formula & case & method & remark & result \\
\hline
amorphous In-Zn oxide (In:Zn = 1:5) & O atom (bonded to 1 In and 3 Zn; 3.98 Å from the defect) at interstitial H (charge +1; as a hydroxyl; nearest metals Zn at 2.4 Å, Zn at 2.4 Å, Zn at 2.5 Å, Zn at 2.6 Å and Zn at 2.7 Å) & r2SCAN & such values missed their lab check; a learned potential made the glass; includes a lasting rearrangement of the glass & ¹⁷O quadrupole coupling C_Q (eQV_zz/h) -2.97 MHz; EFG asymmetry parameter η 0.34 \\
a-GaZnO (Ga:Zn = 2:1) & O atom (bonded to 2 Ga and 1 Zn; 3.71 Å from the defect) at interstitial H (charge +1; as a hydroxyl; nearest metals Ga at 2.3 Å, Zn at 2.6 Å, Zn at 2.6 Å, Ga at 3.0 Å and Zn at 3.3 Å) & r2SCAN & such values missed their lab check; a learned potential made the glass & ¹⁷O quadrupole coupling C_Q (eQV_zz/h) 4.48 MHz; EFG asymmetry parameter η 0.41 \\
amorphous In-Ga-Zn oxide (In:Ga:Zn = 5:1:6) & O atom (bonded to 3 In; to 2 In and 1 Zn without the defect; 3.91 Å from the defect) at interstitial H (charge +1; as a hydroxyl; nearest metals Zn at 2.4 Å, Zn at 2.4 Å, In at 2.6 Å, Ga at 2.7 Å and In at 2.9 Å) & HSE06 on r2SCAN geometries & such values missed their lab check; a learned potential made the glass; the sign means little, as η is near 1 & ¹⁷O quadrupole coupling C_Q (eQV_zz/h) 2.70 MHz \\
amorphous In-Ga oxide (In:Ga = 1:1) & O atom (bonded to 3 In at 2.07 to 2.16 Å), defect-free, quenched sample 8 & HSE06 on r2SCAN geometries & such values missed their lab check; a learned potential made the glass; the sign means little, as η is near 1 & ¹⁷O quadrupole coupling C_Q (eQV_zz/h) 3.15 MHz \\
a-GaZnO (Ga:Zn = 5:1) & O atom (bonded to 3 Ga; 3.81 Å from the defect) at interstitial H (charge +1; as a hydroxyl; nearest metals Ga at 2.3 Å, Ga at 2.4 Å, Ga at 2.7 Å, Ga at 2.9 Å and Ga at 3.0 Å) & r2SCAN & such values missed their lab check; a learned potential made the glass & ¹⁷O quadrupole coupling C_Q (eQV_zz/h) 6.58 MHz; EFG asymmetry parameter η 0.20 \\
a-InZnO (In:Zn = 5:1) & O atom (neighbours Zn at 1.88 Å (which has 4 O), In at 2.03 Å (5 O), In at 2.08 Å (5 O); 2.62 Å from the defect) at an O vacancy holding one H (charge +1; as H on metal; the missing O was bonded to 3 In; nearest metals In at 2.0 Å, In at 2.3 Å, In at 2.3 Å, Zn at 3.0 Å and In at 3.4 Å) & HSE06 on r2SCAN geometries & such values missed their lab check; a learned potential made the glass & ¹⁷O quadrupole coupling C_Q (eQV_zz/h) 4.42 MHz; EFG asymmetry parameter η 0.54 \\
amorphous multicomponent oxide with In, Ga and Zn cations in a mole ratio of 10:1:1 & O atom (neighbours Zn at 1.86 Å (which has 4 O), In at 2.08 Å (6 O), In at 2.14 Å (4 O); 2.7 Å from the defect) at an O vacancy (charge 0; the missing O was bonded to 2 In, 1 Ga and 1 Zn; nearest metals In at 1.4 Å, Ga at 1.7 Å, In at 2.5 Å, Zn at 2.6 Å and In at 3.5 Å) & HSE06 on r2SCAN geometries & such values missed their lab check; a learned potential made the glass & ¹⁷O quadrupole coupling C_Q (eQV_zz/h) 3.79 MHz; EFG asymmetry parameter η 0.74 \\
a-InGaZnO₄ cooled at a rate of 3 × 10¹² K/s & O atom (bonded to 1 In and 2 Ga; to 1 In, 2 Ga and 1 Zn without the defect; 2.75 Å from the defect) at interstitial H (charge +1; as a hydroxyl; nearest metals Ga at 2.3 Å, Ga at 2.6 Å, In at 2.8 Å, Zn at 2.9 Å and In at 3.0 Å) & LAK on r2SCAN geometries & such values missed their lab check; a learned potential made the glass; includes a lasting rearrangement of the glass; the sign means little, as η is near 1 & ¹⁷O quadrupole coupling C_Q (eQV_zz/h) 4.19 MHz \\
amorphous multicomponent oxide with In, Ga and Zn cations in a mole ratio of 2:1:3 & O atom (bonded to 2 In and 2 Zn; 2.97 Å from the defect) at an O vacancy (charge 0; the missing O was bonded to 1 In, 1 Ga and 1 Zn; nearest metals Ga at 1.7 Å, Zn at 1.7 Å, In at 2.2 Å, In at 3.0 Å and Zn at 3.3 Å) & r2SCAN & such values missed their lab check; a learned potential made the glass & ¹⁷O quadrupole coupling C_Q (eQV_zz/h) 2.93 MHz; EFG asymmetry parameter η 0.15 \\
amorphous In2O3 & O atom (bonded to 3 In at 2.07 to 2.11 Å) (the lower in coupling of 2 such), defect-free, quenched sample 7 & HSE06 on r2SCAN geometries & such values missed their lab check; a learned potential made the glass & ¹⁷O quadrupole coupling C_Q (eQV_zz/h) 5.06 MHz \\
a-InZnO (In:Zn = 1:2) & O atom (bonded to 1 In and 3 Zn at 1.93 to 2.21 Å), quenched structure 7, no defects & r2SCAN & such values missed their lab check; a learned potential made the glass & ¹⁷O quadrupole coupling C_Q (eQV_zz/h) -1.36 MHz; EFG asymmetry parameter η 0.56 \\
amorphous In-Ga oxide (In:Ga = 1:5) & O atom (bonded to 3 Ga; 2.96 Å from the defect) at an O vacancy with one H 4.1 Å away (charge +1; as H on metal; the missing O was bonded to 3 Ga; the metals nearest to the vacant site are Ga at 2.2 Å, Ga at 2.6 Å, Ga at 2.9 Å, Ga at 3.1 Å and Ga at 3.1 Å) & LAK on r2SCAN geometries & such values missed their lab check; a learned potential made the glass & ¹⁷O quadrupole coupling C_Q (eQV_zz/h) 4.63 MHz \\
a-InGaO (In:Ga = 2:1) & O atom (bonded to 3 In; 3.66 Å from the defect) at interstitial H (charge +1; as a hydroxyl; nearest metals In at 2.5 Å, In at 2.6 Å, In at 2.7 Å, In at 2.7 Å and Ga at 3.2 Å) & HSE06 on r2SCAN geometries & such values missed their lab check; a learned potential made the glass & ¹⁷O quadrupole coupling C_Q (eQV_zz/h) 5.49 MHz \\
amorphous multicomponent oxide with In, Ga and Zn cations in a mole ratio of 3:2:1 & O atom (bonded to 1 In and 2 Ga; 3.25 Å from the defect) at an O vacancy (charge 0; the missing O was bonded to 3 In; nearest metals In at 1.7 Å, In at 2.0 Å, In at 2.3 Å, Ga at 3.0 Å and Ga at 3.5 Å) & HSE06 on r2SCAN geometries & such values missed their lab check; a learned potential made the glass & ¹⁷O quadrupole coupling C_Q (eQV_zz/h) 4.85 MHz \\
a-Ga₂O₃ & O atom (bonded to 3 Ga; 4.00 Å from the defect) (the lower in coupling of 2 such) at interstitial H (charge -1; as a hydroxyl; nearest metals Ga at 2.4 Å, Ga at 2.6 Å, Ga at 3.0 Å, Ga at 3.4 Å and Ga at 3.4 Å) & HSE06 on r2SCAN geometries & such values missed their lab check; a learned potential made the glass; metals trap two of the electrons; includes a lasting rearrangement of the glass & ¹⁷O quadrupole coupling C_Q (eQV_zz/h) 6.15 MHz \\
a-GaZnO (Ga:Zn = 1:1) & O atom (bonded to 2 Ga and 1 Zn; 3.15 Å from the defect) at an O vacancy (charge +2; the missing O was bonded to 3 Ga; nearest metals Ga at 1.8 Å, Ga at 1.8 Å, Ga at 2.3 Å, Zn at 3.3 Å and Zn at 3.4 Å) & LAK on r2SCAN geometries & such values missed their lab check; a learned potential made the glass; includes a lasting rearrangement of the glass; the sign means little, as η is near 1 & ¹⁷O quadrupole coupling C_Q (eQV_zz/h) 5.07 MHz \\
amorphous In-Ga-Zn oxide (In:Ga:Zn = 1:3:6) & O atom (bonded to 4 Zn; 3.01 Å from the defect) at an O vacancy with one H 2.3 Å away (charge -1; as H on metal; the missing O was bonded to 1 Ga and 3 Zn; the metals nearest to the vacant site are Ga at 1.5 Å, Zn at 1.7 Å, Zn at 1.7 Å, Zn at 2.6 Å and In at 3.4 Å) & LAK on r2SCAN geometries & such values missed their lab check; a learned potential made the glass; metals trap two of the electrons, and in HSE06 such forms are almost never as stable as charge +1 & ¹⁷O quadrupole coupling C_Q (eQV_zz/h) -1.41 MHz \\
amorphous multicomponent oxide with In, Ga and Zn cations in a mole ratio of 5:1:3 & O atom (bonded to 3 In and 1 Zn at 2.04 to 2.50 Å), quenched structure 5, no defects & r2SCAN & such values missed their lab check; a learned potential made the glass & ¹⁷O quadrupole coupling C_Q (eQV_zz/h) 3.67 MHz; EFG asymmetry parameter η 0.83 \\
amorphous multicomponent oxide with In, Ga and Zn cations in a mole ratio of 3:1:1 & O atom (bonded to 3 In and 1 Ga at 1.98 to 2.27 Å), quenched structure 7, no defects & HSE06 on r2SCAN geometries & such values missed their lab check; a learned potential made the glass & ¹⁷O quadrupole coupling C_Q (eQV_zz/h) 2.88 MHz \\
amorphous In-Ga-Zn oxide (In:Ga:Zn = 2:3:1) & O atom (bonded to 1 In, 1 Ga and 1 Zn; 1.94 Å from the defect) at interstitial H (charge +1; as a hydroxyl; nearest metals Ga at 2.5 Å, In at 2.6 Å, In at 2.6 Å, In at 2.8 Å and Zn at 3.2 Å) & LAK on r2SCAN geometries & such values missed their lab check; a learned potential made the glass; includes a lasting rearrangement of the glass & ¹⁷O quadrupole coupling C_Q (eQV_zz/h) -4.86 MHz \\
a-GaZnO (Ga:Zn = 1:2) & O atom (bonded to 4 Zn; 3.40 Å from the defect) at an O vacancy with one H 3.8 Å away (charge -1; as H on metal; the missing O was bonded to 2 Ga and 1 Zn; the metals nearest to the vacant site are Zn at 1.7 Å, Ga at 1.8 Å, Zn at 2.1 Å, Zn at 2.4 Å and Zn at 2.8 Å) & LAK on r2SCAN geometries & such values missed their lab check; a learned potential made the glass; metals trap two of the electrons, and in HSE06 such forms are almost never as stable as charge +1 & ¹⁷O quadrupole coupling C_Q (eQV_zz/h) -2.67 MHz \\
amorphous In-Ga oxide (In:Ga = 3:1) & O atom (bonded to 3 In; 3.39 Å from the defect) at interstitial H (charge -1; as a hydroxyl; nearest metals In at 2.6 Å, In at 2.6 Å, In at 2.9 Å, In at 3.2 Å and In at 3.5 Å) & LAK on r2SCAN geometries & such values missed their lab check; a learned potential made the glass; metals trap two of the electrons, and in HSE06 such forms are almost never as stable as charge +1 & ¹⁷O quadrupole coupling C_Q (eQV_zz/h) 6.36 MHz \\
a-InGaO (In:Ga = 1:2) & O atom (bonded to 1 In and 3 Ga; 2.57 Å from the defect) at an O vacancy (charge 0; the missing O was bonded to 1 In and 2 Ga; nearest metals Ga at 1.2 Å, In at 2.2 Å, Ga at 2.6 Å, Ga at 2.8 Å and Ga at 3.5 Å) & LAK on r2SCAN geometries & such values missed their lab check; a learned potential made the glass & ¹⁷O quadrupole coupling C_Q (eQV_zz/h) 2.55 MHz \\
a-InZnO (In:Zn = 1:3) & O atom (bonded to 2 In and 2 Zn; 3.69 Å from the defect) at interstitial H (charge +1; as a hydroxyl; nearest metals Zn at 2.4 Å, Zn at 2.5 Å, In at 2.6 Å, In at 2.7 Å and In at 2.7 Å) & HSE06 on r2SCAN geometries & such values missed their lab check; a learned potential made the glass & ¹⁷O quadrupole coupling C_Q (eQV_zz/h) 3.00 MHz \\
a-InZnO (In:Zn = 2:1) & O atom (bonded to 2 In and 2 Zn; 3.82 Å from the defect) at interstitial H (charge +1; as a hydroxyl; nearest metals Zn at 2.4 Å, Zn at 2.5 Å, Zn at 2.5 Å, In at 2.8 Å and Zn at 2.9 Å) & r2SCAN & such values missed their lab check; a learned potential made the glass & ¹⁷O quadrupole coupling C_Q (eQV_zz/h) 1.23 MHz; EFG asymmetry parameter η 0.89 \\
amorphous In-Ga-Zn oxide (In:Ga:Zn = 1:2:1) & O atom (bonded to 2 Ga and 1 Zn at 1.83 to 1.95 Å), defect-free, quenched sample 5 & HSE06 on r2SCAN geometries & such values missed their lab check; a learned potential made the glass & ¹⁷O quadrupole coupling C_Q (eQV_zz/h) 4.81 MHz \\
amorphous multicomponent oxide with In, Ga and Zn cations in a mole ratio of 1:1:4 & O atom (bonded to 1 Ga and 2 Zn; to 1 Ga and 3 Zn without the defect; 1.60 Å from the defect) at an O vacancy (charge +2; the missing O was bonded to 2 In and 2 Zn; nearest metals Zn at 2.2 Å, Zn at 2.2 Å, Ga at 2.7 Å, In at 2.8 Å and In at 2.9 Å) & HSE06 on r2SCAN geometries & such values missed their lab check; a learned potential made the glass & ¹⁷O quadrupole coupling C_Q (eQV_zz/h) 5.01 MHz \\
amorphous multicomponent oxide with In, Ga and Zn cations in a mole ratio of 1:4:1 & O atom (bonded to 1 In, 1 Ga and 1 Zn at 1.87 to 2.07 Å), quenched structure 6, no defects & HSE06 on r2SCAN geometries & such values missed their lab check; a learned potential made the glass & ¹⁷O quadrupole coupling C_Q (eQV_zz/h) 3.74 MHz \\
a-InZnO (In:Zn = 1:1) & O atom (bonded to 2 In and 2 Zn at 2.00 to 2.24 Å), quenched structure 6, no defects & r2SCAN & such values missed their lab check; a learned potential made the glass; the sign means little, as η is near 1 & ¹⁷O quadrupole coupling C_Q (eQV_zz/h) -2.24 MHz; EFG asymmetry parameter η 0.95 \\
amorphous multicomponent oxide with In, Ga and Zn cations in a mole ratio of 1:1:2 & O atom (bonded to 1 In, 1 Ga and 1 Zn at 1.85 to 2.26 Å), quenched structure 7, no defects & HSE06 on r2SCAN geometries & such values missed their lab check; a learned potential made the glass & ¹⁷O quadrupole coupling C_Q (eQV_zz/h) 4.69 MHz \\
amorphous In-Ga-Zn oxide (In:Ga:Zn = 4:1:1) & O atom (bonded to 3 In; 3.15 Å from the defect) at an O vacancy (charge +2; the missing O was bonded to 4 In; nearest metals In at 2.0 Å, In at 2.6 Å, In at 2.6 Å, In at 2.7 Å and In at 3.6 Å) & HSE06 on r2SCAN geometries & such values missed their lab check; a learned potential made the glass; includes a lasting rearrangement of the glass & ¹⁷O quadrupole coupling C_Q (eQV_zz/h) 5.48 MHz \\